Computed values

| crystal | system | theory | remark | result |
|---|---|---|---|---|
| OH/Ir(211) with 1.6 EtCp nm⁻² preadsorbed | A = 1.82 nm² | rev-vdW-DF2 | - | Bader charge on the adsorbate (net) -0.44 e; adsorbate-induced work function change -0.03 eV; top harmonic vibrational frequency of the adsorbed species 3589 cm-1 |
| germanium (100) surface in the 2×1 reconstruction with one hydrogen atom bonded to each dimer atom | C atom (in C2H5; bonded to 2 H and C, and to Ge of the surface) of the adsorbed product of the step Ge-H* + ZnEt2 → Ge-Et* + ZnHEt, adsorbed at a surface density of 0.78 × 10¹⁴ per cm² | HSE06 ΔSCF on r2SCAN+rVV10 geometries | not checked against measurements; the product may have lower forms | C 1s CLS referenced to C bonded to 3 H and C in the free ZnEt2 molecule -1.64 eV |